Ta$_{4}$Fe$_{3}$CoSi$_{4}$ (space group Pm, #6) was studied in r2SCAN+rVV10, where its net spin moment equals 0.17 Bohr magnetons per atom. Within r2SCAN+rVV10, BiAsTe3 (space group P21/m) is found to have a net spin moment of 0.00 Bohr magnetons per atom. CaSm$_{2}$NiO$_{6}$ (space group P2$_{1}$/c, #14) was studied in r2SCAN meta-GGA (remark: 4f moments left out), where its net spin moment equals 0.00 Bohr magnetons per atom. CoTaN$_{2}$ (space group R$\bar{3}$m, #166) was studied in r2SCAN meta-GGA, where its net spin moment equals 0.51 Bohr magnetons per atom. Na$_{8}$SrZnW$_{2}$N$_{8}$ (space group P1, #1) was studied in HSE06 hybrid DFT, where its net spin moment equals 0.00 Bohr magnetons per atom. Within r2SCAN meta-GGA, Nb5Bi2 (space group I4/mmm) is found to have a net spin moment of 0.00 Bohr magnetons per atom. Within r2SCAN meta-GGA, Ag$_{3}$Ge$_{5}$As$_{6}$ (space group I$\bar{4}$, #82) is found to have a net spin moment of 0.00 Bohr magnetons per atom. Within r2SCAN meta-GGA, TlZr$_{2}$AsS$_{2}$ (space group P$\bar{3}$m1, #164) is found to have a net spin moment of 0.00 Bohr magnetons per atom. Within r2SCAN meta-GGA, Ba$_{5}$Ir$_{2}$O$_{12}$ (space group R$\bar{3}$m, #166) is found to have a net spin moment of 0.00 Bohr magnetons per atom. Within r2SCAN+rVV10, barium oxide (space group P4/nmm, #129) is found to have a net spin moment of 0.00 Bohr magnetons per atom. LaBP$_{2}$ (space group I$\bar{4}$2d, #122) was studied in HSE06+D3, where its net spin moment equals 0.00 Bohr magnetons per atom. Within r2SCAN+rVV10, Hg$_{7}$Zn$_{8}$MnSe$_{8}$S$_{8}$ (space group R3m, #160) is found to have a net spin moment of 0.00 Bohr magnetons per atom. Within r2SCAN+rVV10, scheelite-type lead molybdate is found to have a net spin moment of 0.00 Bohr magnetons per atom. Within r2SCAN+rVV10, Cd$_{2}$Ga$_{3}$As$_{3}$Se$_{2}$ (space group Imm2, #44) is found to have a net spin moment of 0.00 Bohr magnetons per atom. CuZnGaO$_{2}$(SO$_{4}$) (space group Cc, #9) was studied in HSE06 hybrid DFT, where its net spin moment equals 0.00 Bohr magnetons per atom. Within r2SCAN meta-GGA, Sr$_{5}$NiPd$_{3}$Zn (space group Cmc2$_{1}$, #36) is found to have a net spin moment of 0.00 Bohr magnetons per atom. Within r2SCAN+rVV10, HgCd$_{2}$F$_{6}$ (space group P$\bar{6}$, #174) is found to have a net spin moment of 0.00 Bohr magnetons per atom. Within r2SCAN+rVV10, AgTa3V2O13 (space group Cm) is found to have a net spin moment of 0.00 Bohr magnetons per atom. Mn$_{2}$Co$_{2}$Al (space group I4/mmm, #139) was studied in r2SCAN meta-GGA, where its net spin moment equals 0.00 Bohr magnetons per atom. Within r2SCAN meta-GGA, Y2ScIrS6 (space group P21/c) is found to have a net spin moment of 0.00 Bohr magnetons per atom. CsGa$_{3}$Te$_{4}$ (space group Cmmm, #65) was studied in r2SCAN+rVV10, where its net spin moment equals 0.00 Bohr magnetons per atom. Within r2SCAN+rVV10, Sc$_{16}$O$_{15}$ (space group R$\bar{3}$m, #166) is found to have a net spin moment of 0.00 Bohr magnetons per atom. Li$_{2}$(NH$_{3}$)Te (space group P3m1, #156) was studied in vdW-DF3-opt2, where its net spin moment equals 0.00 Bohr magnetons per atom. Within r2SCAN meta-GGA, Ba$_{2}$PtAu$_{2}$ (space group Cmcm, #63) is found to have a net spin moment of 0.00 Bohr magnetons per atom. Within HSE06 hybrid DFT, MnTiN$_{2}$ (space group Pna2$_{1}$, #33) is found to have a net spin moment of 0.00 Bohr magnetons per atom. Within r2SCAN+U, SrLaCrO4 (space group I4mm) is found to have a net spin moment of 0.00 Bohr magnetons per atom. Ta$_{2}$W$_{2}$As (space group P4mm, #99) was studied in r2SCAN meta-GGA, where its net spin moment equals 0.00 Bohr magnetons per atom. Na$_{2}$ScIO$_{6}$ (space group R$\bar{3}$, #148) was studied in r2SCAN meta-GGA, where its net spin moment equals 0.00 Bohr magnetons per atom. Within r2SCAN+rVV10, Na$_{3}$NbS$_{4}$ (space group P$\bar{4}$2$_{1}$c, #114) is found to have a net spin moment of 0.00 Bohr magnetons per atom. Within r2SCAN meta-GGA, K$_{2}$MgAu$_{9}$ (space group Pmm2, #25) is found to have a net spin moment of 0.00 Bohr magnetons per atom. Bi$_{8}$Mo$_{7}$Se$_{14}$S$_{12}$ (space group R3, #146) was studied in r2SCAN+rVV10, where its net spin moment equals 0.00 Bohr magnetons per atom. Within r2SCAN meta-GGA, Dy15SbO24 (space group R3) (remark: 4f moments left out) is found to have a net spin moment of 0.00 Bohr magnetons per atom.